Calculated properties

At the HSE level, Y2AlGaO6 (P21/c) shows a calculated band gap of 6.92 eV. At the HSE level, monoclinic MgZn5S2Se4 (Cm, #8) (-0.5% [001] uniaxial strain) shows a calculated band gap of 2.75 eV.